First-principles data

* cubic yttrium(III) oxide (No. 206), Cu substitutional on Y (CuY), lattice site of multiplicity 8 and Wyckoff letter a, bonded to 6 O, bond lengths averaging 2.28 Å: HSE06 hybrid DFT (remark: the carriers may be the host's own; a charge may not be stable; this method missed its lab check) highest stable charge 2 e
* a-InGaZnO₄ (low density, 5.53 g/cc), Ga atom (bonded to 5 O; 3.36 Å from the defect) at interstitial H (charge -1; as H on metal; nearest metals Zn at 1.6 Å, Zn at 2.0 Å, Zn at 2.6 Å, Ga at 3.1 Å and Ga at 3.2 Å): r2SCAN meta-GGA (remark: such values missed their lab check; a learned potential made the glass; usually not the lowest form at this charge) quadrupole coupling C_Q of ⁷¹Ga 20.7 MHz, field-gradient asymmetry η 0.58